Relaxed structures from a DFT study of an O vacancy near the interface of amorphous HfO2 on monolayer MoS2

They can include metastable forms and reference structures, such as a clean host or a free molecule. Learned potentials proposed many of the starting structures, and made any amorphous part.

A periodic cell (H8Hf46Mo16O95S32, charge +1, net moment 1 μB), relaxed in r2SCAN+rVV10:
197
Lattice="12.6898 0 0 0 10.9897 0 0 0 19.6023" pbc="T T T"
S 1.411 1.433 1.535
S 4.552 1.441 1.535
S 7.721 1.431 1.485
S 10.935 1.44 1.528
S 6.141 4.17 1.516
S 9.349 4.159 1.505
S 12.527 4.16 1.521
S 1.414 6.92 1.512
S 7.731 6.92 1.482
S 10.933 6.901 1.47
S 4.544 6.95 1.548
S 3 9.694 1.519
S 6.144 9.694 1.531
S 9.338 9.684 1.488
S 12.539 9.678 1.473
S 2.983 4.173 1.561
Mo 9.31 0.521 3.041
Mo 7.745 3.265 3.046
Mo 9.327 6.004 3.03
Mo 10.947 8.744 3.006
Mo 7.732 8.751 3.036
Mo 2.98 0.52 3.095
Mo 6.151 0.523 3.075
Mo 12.512 0.492 3.065
Mo 1.402 3.255 3.108
Mo 4.573 3.264 3.097
Mo 10.923 3.272 3.082
Mo 2.986 6.009 3.095
Mo 6.156 6.012 3.058
Mo 12.512 6.003 3.054
Mo 1.411 8.755 3.054
Mo 4.575 8.775 3.087
S 9.345 9.642 4.541
S 1.372 1.407 4.631
S 4.576 1.429 4.649
S 7.741 1.442 4.612
S 10.888 1.412 4.623
S 6.181 4.19 4.617
S 9.322 4.192 4.61
S 12.5 4.197 4.636
S 1.397 6.93 4.626
S 4.591 6.934 4.628
S 7.753 6.93 4.591
S 10.905 6.928 4.569
S 12.51 9.638 4.583
S 2.98 9.668 4.639
S 6.178 9.676 4.631
S 3.003 4.184 4.669
H 8.911 10.145 6.656
H 11.423 7.401 6.815
O 2.504 1.948 7.23
H 8.956 3.364 7.162
H 6.325 5.35 7.336
O 11.937 10.641 7.336
O 12.096 2.53 7.407
O 12.191 7.465 7.404
O 9.147 10.771 7.353
Hf 10.734 1.167 7.489
O 6.661 6.235 7.549
O 1.579 4.698 7.641
O 3.639 6.594 7.556
O 5.346 3.793 7.775
O 4.326 9.694 7.865
O 8.924 2.798 7.955
O 1.92 9.686 8.024
Hf 3.617 4.704 8.152
Hf 3.116 0.418 8.309
O 5.171 1.003 8.326
Hf 1.097 2.782 8.343
O 11.065 4.886 8.421
O 7.507 8.974 8.401
Hf 12.668 9.246 8.443
Hf 0.104 5.78 8.562
Hf 6.578 2.526 8.686
Hf 3.277 8.119 8.681
Hf 5.961 10.135 8.931
O 1.323 7.423 9.121
Hf 7.194 7.027 9.211
O 7.482 0.621 9.315
O 10.441 0.724 9.41
O 1.184 1.053 9.355
O 9.097 6.364 9.369
O 10.677 8.836 9.431
Hf 9.075 10.073 9.375
O 3.042 3.181 9.52
O 7.45 4.326 9.605
Hf 9.585 4.35 9.629
O 5.279 8.003 9.633
O 3.609 5.594 10.036
O 0.734 4.199 10.054
O 3.329 0.044 10.328
O 12.115 6.517 10.412
O 0.482 9.641 10.42
O 5.963 2.456 10.58
O 11.117 3.19 10.637
O 8.303 8.466 10.712
Hf 10.109 7.387 10.899
O 3.075 8.213 10.874
O 6.078 10.28 10.979
O 8.582 2.588 11.066
O 6.564 6.223 11.106
Hf 1.216 0.461 11.24
Hf 0.865 7.819 11.178
Hf 10.334 1.495 11.327
Hf 2.703 4.034 11.274
Hf 4.611 6.76 11.328
O 10.183 5.37 11.418
O 8.94 10.845 11.354
Hf 7.18 1.042 11.489
Hf 6.811 4.138 11.565
Hf 12.114 4.705 11.646
Hf 4.053 10.047 11.867
O 1.413 5.603 11.959
O 1.811 2.292 12.107
O 4.802 4.434 12.149
O 11.524 8.224 12.119
O 12.088 0.714 12.165
O 5.387 8.461 12.527
Hf 7.436 9.054 12.504
O 2.176 10.295 12.595
O 4.716 0.506 12.986
O 8.177 4.68 13.038
O 9.117 7.686 13.017
O 6.86 2.424 13.076
O 3.637 6.648 13.125
O 1.365 7.961 13.075
O 9.966 1.751 13.339
O 7.316 10.834 13.305
O 12.322 3.59 13.366
O 2.731 4.134 13.618
O 12.148 6.13 13.689
Hf 1.732 6.139 13.994
Hf 11.014 7.852 14.019
Hf 1.33 2.739 14.137
O 5.963 5.925 14.124
Hf 11.544 0.678 14.245
Hf 8.558 3.023 14.296
Hf 4.6 4.459 14.393
Hf 7.993 6.298 14.393
Hf 4.883 7.666 14.439
O 7.008 8.266 14.447
Hf 1.475 9.475 14.411
O 12.039 9.644 14.363
Hf 5.938 0.872 14.481
O 1.212 0.584 14.602
O 3.467 9.125 14.824
O 4.731 2.477 15.047
O 9.953 6.151 15.063
Hf 11.543 4.781 15.268
O 0.939 4.632 15.353
O 3.462 5.942 15.425
O 1.233 7.583 15.396
O 12.407 2.128 15.47
O 7.767 4.541 15.487
O 10.206 0.513 15.636
O 7.516 1.831 15.559
O 10.123 3.318 15.587
O 9.867 8.71 15.714
O 5.62 10.286 15.675
O 2.248 2.609 16.074
O 11.903 6.55 16.449
O 5.146 7.758 16.434
O 5.246 4.488 16.512
O 7.809 6.929 16.451
Hf 7.012 8.895 16.615
O 1.551 9.745 16.602
Hf 1.244 0.809 16.758
Hf 3.836 9.573 16.85
Hf 4.225 2.533 17.048
O 8.035 10.553 16.99
Hf 11.181 2.183 17.149
Hf 10.077 7.166 17.056
O 3.291 0.567 17.249
Hf 10.206 10.229 17.2
O 12.037 0.218 17.297
Hf 1.218 4.029 17.331
O 11.823 4.152 17.267
Hf 7.185 5.052 17.323
Hf 0.751 7.778 17.276
Hf 3.778 6.084 17.439
Hf 7.687 1.544 17.532
O 1.593 5.975 17.821
O 2.96 7.985 17.78
O 11.513 8.566 17.819
O 5.737 1.599 17.876
O 3.228 4.063 17.993
O 9.696 1.2 18.124
O 0.552 2.251 18.071
O 7.848 3.425 18.105
O 5.587 9.442 18.136
O 9.13 5.685 18.171
O 8.861 8.577 18.15
O 5.633 6.007 18.483
H 9.522 4.998 18.726
H 5.768 10.228 18.669
H 8.802 8.549 19.116
H 5.776 6.56 19.265

A periodic cell (H8Hf46Mo16O95S32, charge +2), relaxed in HSE06+D3(BJ):
197
Lattice="12.6898 0 0 0 10.9897 0 0 0 19.6023" pbc="T T T"
S 4.473 1.353 1.548
S 7.649 1.35 1.519
S 6.062 4.091 1.533
S 9.265 4.089 1.534
S 12.436 4.088 1.545
S 1.325 6.842 1.535
S 7.652 6.846 1.517
S 10.846 6.833 1.511
S 2.911 9.608 1.541
S 9.248 9.604 1.534
S 12.444 9.601 1.514
S 1.322 1.349 1.553
S 10.848 1.36 1.557
S 2.896 4.089 1.568
S 4.464 6.864 1.563
S 6.063 9.601 1.552
Mo 9.245 5.933 3.049
Mo 10.853 8.671 3.037
Mo 2.898 0.437 3.094
Mo 6.07 0.438 3.077
Mo 9.237 0.443 3.062
Mo 12.428 0.423 3.079
Mo 1.316 3.175 3.103
Mo 4.492 3.18 3.089
Mo 7.661 3.185 3.055
Mo 10.844 3.193 3.088
Mo 2.901 5.928 3.089
Mo 6.075 5.931 3.063
Mo 12.429 5.928 3.066
Mo 1.326 8.675 3.065
Mo 4.488 8.688 3.089
Mo 7.651 8.672 3.058
S 1.3 1.333 4.622
S 4.493 1.349 4.627
S 10.816 1.344 4.613
S 7.654 1.362 4.602
S 2.917 4.1 4.636
S 6.089 4.105 4.601
S 9.238 4.112 4.601
S 12.422 4.117 4.622
S 1.319 6.848 4.613
S 4.501 6.846 4.612
S 7.663 6.847 4.592
S 10.825 6.849 4.578
S 2.897 9.588 4.624
S 6.084 9.594 4.621
S 9.253 9.57 4.556
S 12.428 9.567 4.584
H 8.947 10.148 6.672
H 11.373 7.4 6.902
O 2.496 1.935 7.205
H 8.994 3.374 7.157
O 11.945 10.64 7.324
O 12.119 2.527 7.381
H 6.34 5.36 7.396
O 12.191 7.473 7.403
O 9.167 10.791 7.351
Hf 10.756 1.172 7.518
O 6.701 6.246 7.546
O 1.6 4.71 7.635
O 3.64 6.617 7.564
O 5.36 3.829 7.783
O 8.961 2.807 7.941
O 4.335 9.717 7.862
O 1.93 9.702 8.013
Hf 3.634 4.734 8.177
Hf 3.122 0.431 8.307
O 5.18 1.023 8.316
Hf 1.117 2.794 8.326
O 11.085 4.913 8.411
O 7.515 9.008 8.405
Hf 12.68 9.257 8.446
Hf 0.125 5.791 8.57
Hf 6.583 2.545 8.693
Hf 3.285 8.147 8.68
Hf 5.967 10.166 8.932
O 1.328 7.452 9.113
Hf 7.209 7.063 9.207
O 7.488 0.643 9.314
O 10.464 0.726 9.423
O 1.212 1.077 9.355
O 9.104 6.38 9.371
O 10.683 8.848 9.425
Hf 9.085 10.09 9.385
O 3.044 3.205 9.509
O 7.483 4.31 9.604
Hf 9.608 4.374 9.622
O 5.29 8.022 9.626
O 0.74 4.217 10.045
O 3.623 5.602 10.052
O 3.348 0.046 10.323
O 12.138 6.531 10.412
O 0.498 9.659 10.417
O 5.979 2.474 10.582
O 11.119 3.208 10.636
O 8.322 8.479 10.713
Hf 10.129 7.4 10.893
O 3.093 8.224 10.865
O 6.096 10.291 10.977
O 8.593 2.594 11.092
O 6.568 6.225 11.073
Hf 1.237 0.479 11.238
Hf 0.879 7.838 11.178
Hf 10.344 1.515 11.335
Hf 2.718 4.049 11.277
Hf 4.629 6.783 11.326
O 10.204 5.389 11.407
O 8.95 10.863 11.351
Hf 7.191 1.057 11.491
Hf 6.83 4.149 11.563
Hf 12.13 4.718 11.642
Hf 4.074 10.067 11.868
O 1.427 5.61 11.958
O 1.831 2.31 12.104
O 11.541 8.232 12.111
O 12.109 0.743 12.159
O 4.826 4.446 12.159
O 5.404 8.475 12.525
Hf 7.456 9.074 12.505
O 2.199 10.313 12.588
O 4.745 0.532 12.967
O 8.186 4.703 13.041
O 9.132 7.714 13.02
O 6.878 2.442 13.077
O 3.663 6.659 13.124
O 1.39 7.974 13.068
O 9.987 1.757 13.342
O 7.331 10.852 13.298
O 12.345 3.614 13.362
O 2.749 4.153 13.611
O 12.165 6.152 13.692
Hf 1.75 6.155 13.986
Hf 11.032 7.873 14.008
Hf 1.349 2.759 14.131
O 5.984 5.947 14.133
Hf 11.572 0.692 14.232
Hf 8.584 3.048 14.284
O 12.06 9.665 14.343
Hf 4.617 4.484 14.38
Hf 8.014 6.32 14.398
Hf 4.902 7.682 14.436
O 7.023 8.286 14.444
Hf 1.495 9.49 14.4
Hf 5.956 0.902 14.464
O 1.225 0.597 14.594
O 3.486 9.139 14.816
O 4.754 2.504 15.048
O 9.977 6.189 15.064
O 0.96 4.646 15.344
Hf 11.567 4.809 15.264
O 3.484 5.963 15.418
O 1.239 7.602 15.384
O 7.538 1.857 15.543
O 12.439 2.136 15.462
O 7.801 4.569 15.49
O 10.255 0.552 15.649
O 10.153 3.344 15.565
O 9.915 8.737 15.717
O 5.639 10.31 15.657
O 2.271 2.623 16.066
O 5.16 7.795 16.437
O 5.262 4.514 16.517
O 11.922 6.553 16.47
O 7.824 6.967 16.455
Hf 7.016 8.938 16.598
O 1.576 9.761 16.589
Hf 1.267 0.825 16.75
Hf 3.845 9.583 16.837
Hf 4.247 2.544 17.043
O 8.062 10.577 16.991
Hf 11.208 2.192 17.128
Hf 10.101 7.192 17.055
O 3.308 0.584 17.245
Hf 10.238 10.25 17.191
O 12.064 0.237 17.316
Hf 1.239 4.04 17.317
O 11.848 4.153 17.257
Hf 7.199 5.079 17.315
Hf 0.773 7.786 17.263
Hf 3.792 6.093 17.43
Hf 7.717 1.576 17.507
O 1.621 5.985 17.819
O 2.974 7.998 17.78
O 11.547 8.577 17.824
O 5.766 1.603 17.868
O 3.247 4.073 17.988
O 9.714 1.236 18.121
O 0.586 2.267 18.064
O 7.836 3.452 18.115
O 5.598 9.532 18.123
O 9.145 5.71 18.175
O 8.907 8.61 18.155
O 5.643 6.029 18.493
H 5.756 10.408 18.497
H 9.545 4.993 18.673
H 8.856 8.606 19.116
H 5.805 6.617 19.235

A periodic cell (H8Hf46Mo16O95S32, charge +1, net moment 1 μB), relaxed in HSE06+D3(BJ):
197
Lattice="12.6898 0 0 0 10.9897 0 0 0 19.6023" pbc="T T T"
S 7.62 1.338 1.53
S 6.031 4.081 1.539
S 9.231 4.077 1.541
S 12.403 4.075 1.547
S 1.294 6.83 1.535
S 7.62 6.836 1.526
S 10.813 6.823 1.516
S 2.882 9.595 1.544
S 9.216 9.595 1.546
S 12.409 9.592 1.519
S 1.29 1.335 1.559
S 4.443 1.34 1.555
S 10.816 1.348 1.565
S 2.864 4.075 1.569
S 4.436 6.848 1.565
S 6.033 9.589 1.561
Mo 10.822 8.659 3.044
Mo 2.867 0.424 3.1
Mo 6.039 0.427 3.086
Mo 9.207 0.433 3.075
Mo 12.396 0.413 3.089
Mo 1.285 3.163 3.105
Mo 4.458 3.169 3.093
Mo 7.628 3.174 3.064
Mo 10.812 3.182 3.094
Mo 2.869 5.915 3.089
Mo 6.042 5.919 3.071
Mo 9.213 5.921 3.055
Mo 12.397 5.917 3.067
Mo 1.294 8.662 3.065
Mo 4.456 8.672 3.094
Mo 7.621 8.661 3.069
S 1.271 1.323 4.632
S 4.459 1.339 4.633
S 10.787 1.337 4.621
S 7.622 1.351 4.613
S 2.882 4.088 4.636
S 6.054 4.093 4.61
S 9.208 4.102 4.608
S 12.393 4.108 4.624
S 1.287 6.835 4.614
S 4.465 6.831 4.62
S 7.632 6.834 4.6
S 10.795 6.834 4.581
S 2.864 9.572 4.627
S 6.05 9.582 4.629
S 9.225 9.558 4.568
S 12.4 9.555 4.588
H 9.035 10.126 6.691
H 11.306 7.455 6.91
H 9.013 3.4 7.137
O 2.506 2.057 7.218
O 12.06 2.588 7.347
O 12.16 7.543 7.343
O 11.897 10.692 7.255
O 9.157 10.794 7.371
H 6.31 5.428 7.464
Hf 10.719 1.214 7.552
O 1.608 4.791 7.614
O 6.728 6.294 7.581
O 3.646 6.645 7.655
O 5.348 3.899 7.832
O 4.316 9.828 7.834
O 8.961 2.819 7.909
O 1.91 9.814 7.953
Hf 3.106 0.546 8.315
O 5.195 1.105 8.28
Hf 1.05 2.882 8.315
Hf 3.61 4.754 8.286
O 11.022 5.039 8.335
Hf 12.663 9.322 8.375
O 7.569 9.007 8.502
Hf 0.113 5.853 8.555
Hf 3.252 8.26 8.623
Hf 6.602 2.6 8.68
Hf 5.982 10.234 8.873
O 1.289 7.556 9.048
O 7.526 0.671 9.309
O 1.084 1.15 9.292
Hf 7.214 7.082 9.261
O 9.105 6.437 9.429
O 10.717 8.852 9.402
Hf 9.116 10.078 9.423
O 10.463 0.73 9.455
O 2.974 3.233 9.587
O 7.529 4.346 9.594
Hf 9.642 4.421 9.597
O 5.301 8.117 9.579
O 0.551 4.277 9.868
O 3.721 5.556 10.18
O 3.186 0.188 10.328
O 0.442 9.755 10.339
O 12.23 6.575 10.457
O 5.978 2.532 10.553
O 11.108 3.201 10.604
O 3.051 8.307 10.746
O 5.804 10.578 10.812
Hf 10.234 7.374 10.912
O 8.463 8.537 10.863
O 8.57 2.609 11.109
O 6.498 6.218 11.065
Hf 0.884 8.002 11.141
Hf 1.212 0.555 11.176
Hf 4.633 7.002 11.278
Hf 10.331 1.56 11.36
O 10.283 5.372 11.368
O 8.939 10.894 11.398
Hf 7.131 1.061 11.462
Hf 3 4 11.452
Hf 6.877 4.155 11.572
Hf 12.217 4.685 11.614
Hf 4.051 10.21 11.876
O 1.527 5.373 11.984
O 1.84 2.321 12.112
O 11.61 8.299 12.132
O 12.089 0.763 12.173
O 4.922 4.235 12.307
O 5.203 8.61 12.502
O 2.083 10.256 12.498
Hf 8.257 9.282 12.766
O 8.229 4.689 13.043
O 9.324 7.475 13.04
O 1.475 7.887 13.013
O 4.564 0.635 13.077
O 6.885 2.434 13.078
O 3.75 6.563 13.101
O 7.196 10.891 13.23
O 9.962 1.727 13.363
O 12.333 3.566 13.359
O 12.209 6.105 13.638
O 2.834 4.061 13.704
Hf 1.818 6.091 13.963
Hf 1.359 2.707 14.128
Hf 11.138 7.842 14.052
Hf 11.547 0.607 14.213
O 6.034 5.989 14.165
Hf 8.58 3.018 14.289
Hf 4.992 7.751 14.333
Hf 4.69 4.489 14.449
Hf 8.062 6.3 14.397
O 7.176 8.328 14.394
Hf 1.55 9.45 14.358
O 12.145 9.625 14.411
Hf 5.933 0.905 14.465
O 1.311 0.56 14.594
O 3.513 9.129 14.811
O 4.811 2.517 15.143
O 10.008 6.124 15.118
Hf 11.588 4.758 15.209
O 0.975 4.596 15.322
O 1.29 7.567 15.335
O 12.445 2.046 15.439
O 3.481 5.912 15.438
O 7.793 4.541 15.492
O 7.548 1.819 15.552
O 10.165 3.302 15.558
O 10.265 0.514 15.679
O 9.953 8.697 15.741
O 5.676 10.303 15.653
O 2.28 2.579 16.085
O 11.975 6.559 16.385
O 5.218 7.818 16.363
O 7.862 6.947 16.46
O 5.292 4.536 16.582
Hf 7.056 8.913 16.572
O 1.615 9.719 16.582
Hf 1.282 0.775 16.734
Hf 3.886 9.542 16.82
O 8.094 10.547 17.027
Hf 11.224 2.156 17.107
Hf 4.25 2.487 17.089
Hf 10.155 7.14 17.06
O 11.862 4.135 17.217
Hf 0.817 7.756 17.22
Hf 10.269 10.21 17.216
O 12.085 0.192 17.341
O 3.33 0.549 17.266
Hf 1.252 4.008 17.296
Hf 7.222 5.076 17.322
Hf 3.818 6.045 17.423
Hf 7.739 1.554 17.512
O 1.636 5.955 17.807
O 3.029 7.957 17.765
O 11.604 8.516 17.838
O 5.793 1.575 17.914
O 0.58 2.242 18.047
O 3.257 4.037 18.008
O 9.738 1.225 18.136
O 7.852 3.436 18.117
O 5.638 9.487 18.119
O 9.175 5.691 18.205
O 8.972 8.571 18.171
O 5.679 6.083 18.497
H 5.803 10.359 18.496
H 9.563 4.945 18.668
H 5.851 6.777 19.137
H 8.909 8.536 19.129

A periodic cell (H8Hf46Mo16O95S32), relaxed in HSE06+D3(BJ):
197
Lattice="12.6898 0 0 0 10.9897 0 0 0 19.6023" pbc="T T T"
S 7.632 1.375 1.535
S 6.044 4.117 1.544
S 9.242 4.109 1.544
S 12.416 4.109 1.548
S 1.309 6.862 1.537
S 7.633 6.869 1.527
S 10.826 6.856 1.516
S 2.897 9.629 1.545
S 9.231 9.636 1.547
S 12.423 9.627 1.517
S 1.303 1.371 1.557
S 4.457 1.377 1.557
S 10.827 1.382 1.564
S 2.879 4.112 1.573
S 4.451 6.881 1.569
S 6.046 9.625 1.562
Mo 10.836 8.694 3.043
Mo 12.409 0.447 3.087
Mo 2.88 0.459 3.101
Mo 6.052 0.462 3.09
Mo 9.221 0.468 3.077
Mo 1.298 3.197 3.107
Mo 4.471 3.204 3.098
Mo 7.641 3.208 3.069
Mo 10.825 3.215 3.095
Mo 2.883 5.95 3.095
Mo 6.056 5.954 3.075
Mo 9.226 5.955 3.056
Mo 12.41 5.951 3.069
Mo 1.307 8.696 3.065
Mo 4.47 8.707 3.097
Mo 7.636 8.696 3.068
S 1.283 1.357 4.631
S 4.47 1.373 4.636
S 7.635 1.385 4.617
S 10.801 1.37 4.621
S 2.893 4.122 4.641
S 6.067 4.129 4.614
S 9.222 4.137 4.611
S 12.405 4.141 4.626
S 1.299 6.871 4.617
S 4.479 6.867 4.625
S 7.647 6.871 4.601
S 10.807 6.869 4.58
S 2.876 9.608 4.627
S 6.066 9.616 4.631
S 9.241 9.591 4.567
S 12.414 9.589 4.587
H 9.06 10.109 6.693
H 11.268 7.445 6.949
H 8.984 3.413 7.145
O 2.485 2.047 7.217
O 11.883 10.685 7.248
O 12.044 2.589 7.338
O 12.143 7.534 7.336
H 6.291 5.433 7.439
O 9.141 10.787 7.367
Hf 10.711 1.208 7.548
O 6.722 6.296 7.544
O 1.594 4.781 7.612
O 3.636 6.626 7.65
O 5.329 3.89 7.817
O 4.312 9.819 7.826
O 8.923 2.825 7.911
O 1.906 9.809 7.94
Hf 3.099 0.539 8.312
O 5.188 1.1 8.26
Hf 1.032 2.874 8.326
Hf 3.592 4.737 8.297
O 10.995 5.047 8.334
Hf 12.658 9.309 8.376
O 7.572 8.975 8.54
Hf 0.098 5.843 8.56
Hf 3.246 8.247 8.614
Hf 6.593 2.6 8.673
Hf 5.983 10.221 8.861
O 1.281 7.548 9.033
O 7.507 0.667 9.286
O 1.036 1.137 9.288
Hf 7.186 7.029 9.261
O 10.46 0.736 9.447
O 9.099 6.47 9.447
O 10.725 8.858 9.391
Hf 9.114 10.066 9.434
O 2.952 3.212 9.586
O 7.482 4.423 9.571
Hf 9.612 4.449 9.61
O 5.291 8.091 9.564
O 0.539 4.273 9.866
O 3.719 5.532 10.186
O 3.15 0.195 10.315
O 0.433 9.734 10.328
O 12.229 6.569 10.45
O 5.958 2.544 10.534
O 11.096 3.233 10.579
O 3.046 8.299 10.726
O 5.774 10.588 10.783
Hf 10.248 7.388 10.938
O 8.541 8.594 10.921
O 8.541 2.658 11.023
O 6.475 6.232 11.091
Hf 1.156 0.536 11.174
Hf 0.886 7.985 11.158
Hf 10.305 1.607 11.317
Hf 4.603 6.996 11.292
Hf 7.103 1.059 11.449
O 10.271 5.383 11.378
O 8.91 10.951 11.358
Hf 2.979 3.971 11.472
Hf 6.853 4.167 11.566
Hf 12.213 4.693 11.634
Hf 4.029 10.225 11.858
O 1.536 5.374 11.968
O 1.798 2.291 12.095
O 11.662 8.287 12.131
O 12.028 0.76 12.183
O 4.909 4.229 12.311
O 5.161 8.621 12.483
O 2.055 10.237 12.466
Hf 8.44 9.39 12.833
O 4.587 0.652 13.032
O 8.2 4.709 13.038
O 1.532 7.869 13.009
O 6.879 2.442 13.051
O 3.784 6.528 13.147
O 9.338 7.482 13.053
O 7.195 10.892 13.216
O 9.799 1.701 13.294
O 12.31 3.569 13.351
O 12.213 6.119 13.608
O 2.806 4.006 13.691
Hf 1.812 6.062 13.972
Hf 11.119 0.293 14.064
Hf 1.323 2.587 14.136
Hf 11.126 7.899 14.076
O 6.039 5.987 14.209
Hf 8.543 3.044 14.286
Hf 5.052 7.779 14.32
Hf 8.071 6.326 14.4
O 7.213 8.353 14.398
Hf 1.605 9.451 14.363
Hf 5.927 0.905 14.454
Hf 4.657 4.489 14.452
O 12.233 9.601 14.479
O 1.718 0.529 14.658
O 3.552 9.098 14.828
O 4.813 2.514 15.146
Hf 11.585 4.764 15.149
O 10.01 6.147 15.127
O 0.95 4.554 15.304
O 1.337 7.54 15.34
O 12.471 1.768 15.352
O 7.54 1.816 15.547
O 10.199 3.269 15.451
O 7.82 4.557 15.51
O 3.428 5.822 15.479
O 5.698 10.312 15.653
O 10.202 0.512 15.763
O 9.979 8.71 15.826
O 2.275 2.585 16.101
O 11.995 6.552 16.368
O 5.245 7.824 16.355
O 7.868 6.96 16.477
O 5.294 4.528 16.6
Hf 7.065 8.918 16.575
O 1.635 9.67 16.618
Hf 1.279 0.719 16.697
Hf 3.888 9.512 16.834
Hf 11.242 2.089 17.003
Hf 4.234 2.449 17.094
O 11.847 4.084 17.137
Hf 10.188 7.116 17.086
O 8.086 10.536 17.131
Hf 0.834 7.722 17.221
O 3.337 0.526 17.292
Hf 1.234 3.976 17.274
Hf 7.21 5.087 17.325
Hf 10.274 10.191 17.315
O 12.075 0.125 17.396
Hf 3.803 5.982 17.442
Hf 7.753 1.564 17.51
O 1.628 5.917 17.832
O 3.056 7.911 17.783
O 5.805 1.564 17.917
O 11.635 8.448 17.907
O 0.551 2.212 17.998
O 3.253 3.995 18.039
O 7.821 3.448 18.137
O 5.64 9.482 18.129
O 9.753 1.27 18.151
O 9.184 5.67 18.217
O 9.009 8.537 18.233
O 5.672 6.1 18.513
H 5.811 10.368 18.472
H 9.556 4.883 18.619
H 5.831 6.876 19.054
H 8.927 8.425 19.181
